## (CH3)3CNH2* → CH3C(CH2)(CH3)NH2* + H* on Rh(111) with 2.5 Me-amd per nm², 1.57 nm² cell, Me-amd: N,N'-dimethylacetamidinate
rev-vdW-DF2 results
remark: this method missed its lab check on clean surfaces' barriers; the clean surface's cell may differ in width
ETS(covered) − ETS(clean), both relative to the gas phase: 0.45 eV

## an extra Na atom in amorphous ZrB2, relaxed from the largest voids, mean over sites
r²SCAN results
remark: a learned potential made the glass
QTAIM charge of Na at the equilibrium position: 0.73 e
Bader volume of Na at its equilibrium site: 7.1 Å³
magnetic moment on Na at its relaxed site: 0 μ_B
shortest interatomic distance from Na after relaxation: 2.39 angstrom

## amorphous Ga-Zn oxide (Ga:Zn = 5:1), O atom (neighbours Ga at 1.84 Å (which has 3 O), Ga at 1.86 Å (4 O), Zn at 2.04 Å (5 O); 3.13 Å from the defect) at an O vacancy holding one H (charge 0; as H on metal; the missing O was bonded to 3 Ga; nearest metals Ga at 1.5 Å, Ga at 2.9 Å, Ga at 3.1 Å, Ga at 3.2 Å and Ga at 3.3 Å)
LAK on r2SCAN geometries results
remark: a learned potential made the glass; this form is never the stable one in HSE06
local s spin magnetization inside the PAW sphere: 0.006 electrons
np↑ − np↓ within the atomic PAW sphere: 0.069 electrons

## baddeleyite (zirconia), arsenic substituting for zirconium, spin state with total moment 1 μB for defect charge 0 and 0 μB for defect charge -1
HSE06 + one-dimensional multiphonon theory results
remark: one charge is never the lowest (negative U); depends on where the coupling is taken; such values missed their lab check badly, and real capture can be far faster
direct NMP electron capture cross section, 300 K, charge state 0: 1.2e-24 cm²
direct NMP electron capture cross section, 450 K, charge state 0: 1.9e-23 cm²
electron capture coefficient Cn at 300 K by direct multiphonon capture, initial charge state 0: 8.3e-18 cm³/s

## cubic iridium in Fm-3m, No. 225, osmium on a lattice site
RPBE on r2SCAN geometries results
remark: not checked against measurements
solution energy of Os relative to bulk Os: 0.00 eV

## the reaction BH3* → BH2* + H* on Mo(110) precovered with 2.7 N(CH3)2 per nm², 1.12 nm² cell
RPBE//rev-vdW-DF2 results
remark: any barrier to entering the layer is left out
saddle-point energy with respect to the gaseous reactant: -2.17 eV

## wurtzite gallium nitride in P63mc, No. 186, antimony substituting for gallium, net charge +1, 1 unpaired e⁻, 1E20 defects/cc, free-carrier scattering omitted
PBEsol (partly with r2SCAN force constants) + T-matrix and Boltzmann transport results
remark: the same calculation in r2SCAN missed its lab check on dopants that give free carriers; leaves out scattering by the defect's spin or reorientation
mean rate of pure mass-difference scattering of phonons by defects at 1 THz: 0.029 ns⁻¹
mean rate of pure mass-difference scattering of phonons by defects at 1.5 THz: 0.17 ns⁻¹
mean rate of pure mass-difference scattering of phonons by defects at 2 THz: 0.64 ns⁻¹
mean rate of pure mass-difference scattering of phonons by defects at 3 THz: 6.7 ns⁻¹
mean rate of pure mass-difference scattering of phonons by defects at 4 THz: 45 ns⁻¹
mean rate of pure mass-difference scattering of phonons by defects at 6 THz: 20 ns⁻¹

## Zn-doped InAlP2 (P-4m2, 6.25% of Al sites substituted, 6.8×10²⁰ cm⁻³), long-range-ordered alloy, regularly spaced neutral dopants, constrained to the pristine r2SCAN cell, no SO coupling
LAK on r2SCAN geometries results
remark: not checked against measurements
dopant scattering strength for holes 0.19 eV from the band edge at scattering vector 0.55 Å⁻¹, as rms matrix element times cell volume: 44 eV Å³

## amorphous SiO2 with 4.1 OH per nm², band of the bend of OH bonded to Si (mixed with the Si-O stretch of OH bonded to Si; the higher in wavenumber of 2 such; one mode per cell) at the reacting site before the step O-H* + O-SiCl3* → (O)2SiCl2* + HCl (earlier: SiCl4 binds at O-H and loses Cl as HCl), 1.5 nm² cell
rev-vdW-DF2 results
remark: not checked against measurements; one small patch, and a learned potential made the glass
integrated IR absorption intensity per cell, polarised along the surface normal: 50 km/mol

## product complex of the gas-phase reaction Hf(CH3O)(MeCp)2(CH3) + SiH(NH2)3 → HfH(CH3O)(MeCp)(CH3) + Si(NH2)3(cyclo[C(CH3)CHCHCHCH]), singlet; second reactant: a molecular model of a hydride on nitride; surface modeled: silicon nitride
ωB97X-D3(BJ) results
Hf-C bond length (bond that breaks during the reaction): 4.47 angstrom
Mayer bond order of the Hf–C bond broken in the reaction: 0.00
Si-H bond length (bond that breaks during the reaction): 3.00 angstrom
Mayer bond order of the Si–H bond broken in the reaction: 0.00
Hf–H separation for the bond created by the reaction: 1.91 angstrom
MBO of the Hf–H bond that forms in the reaction: 0.95

## cleavage of the Zr–O bond by H2O2 (O–O bond retained) in water for the Zr(OH)2F-OZr(OH)3 cluster model of ZrO2, 1 M etchant, 3 more waters treated explicitly, bond from the metal to the incoming group forms first
ωB97M-V/C-PCM//B3LYP-D4 results
remark: this method missed its lab check; in ωB97M-V/SMD it lies below a neighboring minimum, so is no barrier from that side; includes the metal's uptake of water; the metal may hold too few waters; forms with a further bridge, which can be much lower, were left out
Gibbs free energy of TS3 (H transfer) relative to the separated reactants at 25 °C: -142.7 kJ mol⁻¹

## rock salt Al0.67Sc0.33N with C on 4.17% of the anion sites and O on 4.17% of the anion sites, zero external stress, random alloy modelled by one Al32Sc16C2N44O2 SQS
HSE06 on r2SCAN+rVV10 geometries results
remark: this method missed its lab check
calculated E_gap (counting any defect levels): 2.38 eV